Calculated properties

optB88-vdW//rev-vdW-DF2 run on NH₂ adsorbate on ruthenium (0001) with ethylbenzene preadsorbed at an areal density of 1.3 nm⁻², 1.59 nm² cell, PhEt: ethylbenzene (remark: the same calculation in rev-vdW-DF2 missed its lab check on clean surfaces; the clean surface's cell may differ in width) finished: ΔE_ads relative to the clean surface (positive = weaker adsorption) = 0.16 eV
rev-vdW-DF2 run on CH2OH adsorbed on Mo(110) precovered with 1.7 PhEt per nm², 1.75 nm² cell, PhEt: ethylbenzene (remark: this method missed its lab check on clean surfaces; the search may have missed a lower arrangement of the layer; the clean surface's cell may differ in width) finished: ΔE_ads relative to the clean surface (positive = weaker adsorption) = 0.14 eV